{"compound": "α-cristobalite SiO2(101) slab bearing 4.9 single silanols (≡Si-OH) per square nanometer of surface", "system": "band of the Si-O stretch of O bonded to La and Si (the higher in wavenumber of 2 such; one mode per cell) at the reacting site before the step La-O-H* + HfCl4 → La-O-HfCl3* + HCl (earlier: LaCp3 binds at O-H and loses Cp as CpH, then H2O replaces the grafted group's Cp with OH, releasing CpH (twice)), 1.6 nm² cell", "method": "r²SCAN+rVV10", "remark": "other bonds also changed, which the equation doesn't show", "average length of the bonds undergoing the stretching vibration [Å]": 1.578, "axial component of the bond's Cartesian interatomic force constant [eV/Å²]": 33.5}